DFT results

When Sn substituting for Ga in CuGaS₂ (R3̄m) (1 in 7) is calculated with PBEsol, the substitution energy is 0.27 eV. We ran LDA on F substituting for O in Al₆O (R3̄m) (1 in 4) (remark: doubtful: it includes the strain energy of another functional's geometry) and found that its substitution energy is 1.55 eV. When Ge substituting for In (4-fold site) in Zn₃In₂Te₆ (P3m1) (1 in 6) is calculated with rVV10, the substitution energy is 0.80 eV. When O substituting for C (next to 2 Ta and 4 W) in TaW₃C₄ (Pmm2) (1 in 16) is calculated with r²SCAN+rVV10 (remark: doubtful: it includes the strain energy of another functional's geometry), the substitution energy is -3.54 eV. We ran PBEsol on Au substituting for Pb (site 2 of 2) in Pb₃SnTe₄ (P4/mmm) (1 in 12) and found that its substitution energy is 1.50 eV. When Br substituting for Te (site 2 of 4) in In₃Ga₃Se₂Te₄ (Cm) (1 in 12) is calculated with r²SCAN+D3(BJ) (remark: doubtful), the substitution energy is 0.27 eV. When Hf substituting for Sc in half-Heusler ScPtSb (F4̄3m) (1 in 16) is calculated with PET-OMAD-S (machine-learned potential), the substitution energy is 0.76 eV. We ran MACE-MPA-0+D3(BJ) (machine-learned potential) on P substituting for S (site 3 of 3) in Hf2S3Se (P3m1) (1 in 12) and found that its substitution energy is 2.30 eV. When Cl substituting for Se (site 1 of 4) in W₂MoReSe₈ (Pmm2) (1 in 16) is calculated with rev-vdW-DF2, the substitution energy is 0.74 eV. When Sb substituting for Te (site 2 of 2) in Mo2SSe2Te (P3m1) (1 in 6) is calculated with PBE+D3(BJ), the substitution energy is 0.83 eV. When S substituting for As (site 3 of 3) in Ga2AsSb (P3m1) (1 in 9) is calculated with PET-OMAD-S (machine-learned potential), the substitution energy is -0.12 eV. When Sr substituting for Y in YB6 (Pm-3m) (1 in 8) is calculated with MACE-MPA-0 (machine-learned potential), the substitution energy is -0.28 eV. When Cd substituting for Sc in ScSbO₄ (I4̄) (1 in 8) is calculated with r²SCAN+D3(BJ)-ATM, the substitution energy is 8.82 eV. We ran PBEsol on Si substituting for Al in InAlO₃ (R3c) (1 in 8) and found that its substitution energy is 2.22 eV. When Ti substituting for Y in rock-salt YN (Fm3̄m) (1 in 16) is calculated with r²SCAN (remark: doubtful), the substitution energy is 1.16 eV. We ran PBEsol on Si substituting for N (site 1 of 2) in Ga2NP (P3m1) (1 in 8) and found that its substitution energy is 1.90 eV.